{"compound": "V2MoO8", "space_group": "Cmm2", "system": "+1% uniaxial strain along [100]", "method": "PBEsol", "lowest optical phonon at the zone centre (negative if imaginary) [cm⁻¹]": -165.4}
{"compound": "W2MnSe4Te2", "space_group": "P3m1, No. 156", "method": "r2SCAN+rVV10", "remark": "not the ground state", "energy of formation [eV/atom]": -0.44}
{"compound": "CdPb2Sn2Te5", "space_group": "Imm2, No. 44", "system": "keeping the MgPb2Sn2Te5 lattice", "method": "r2SCAN", "density of states within about 0.2 eV of the Fermi level [states/eV per atom]": 0.055}
{"compound": "HfAuCu4", "space_group": "F-43m, No. 216", "method": "LDA", "volume [Å³/atom]": 13.0}